First-principles data

| Formula | Symmetry | Case | Theory | Result |
|---|---|---|---|---|
| PrBS3 | Pna21 | at 600 K | r²SCAN | phononic part of the thermal conductivity 0.84 W/(m·K); lattice contribution to thermal conductivity in the isotopically pure limit 0.85 W/(m·K); lattice thermal conductivity of a polycrystal with 100 nm grains 0.73 W/(m·K); phonon thermal diffusivity 0.45 mm²/s; CV 1.87 MJ/(m³ K); heat-capacity-weighted anharmonic linewidth (% of frequency) 5.5 |
| Cl1 Dy1 H2 O2 | P2₁/m | electron carriers | HSE06 | Seebeck coefficient (1e+18 cm⁻³ doping, 900 K) -640 uV/K; Seebeck coefficient (1e+19 cm⁻³ doping, 900 K) -443 uV/K; Seebeck coefficient (1e+20 cm⁻³ doping, 900 K) -251 uV/K; Seebeck coefficient (1e+21 cm⁻³ doping, 900 K) -99 uV/K |
| CrMoSe4 | P-6m2 | - | r2SCAN+rVV10 | magnetic moment per atom 0.0 μB/atom |
| In2 Mg1 Se2 Te2 | C2 | - | HSE06 + SOC | Seebeck coefficient S of the undoped material in its most conductive direction at 900 K -113 uV/K; thermopower S at 900 K (undoped, direction of second-highest electrical conductivity) -742 uV/K; zero-doping Seebeck coefficient at 900 K in the third most conductive principal direction -940 uV/K |